Calculations on NaBiHf2O6 (space group C2/m) with hybrid DFT (HSE06) yield a crystal density of 6.791 g/cm3, an average nearest-neighbor distance ⟨dNN⟩ of 2.046 Å, a lattice constant a of 11.21 Å, a lattice constant b of 5.711 Å, a cell length c of 5.674 Å and a lattice angle β of the conventional cell of 112.7 degrees.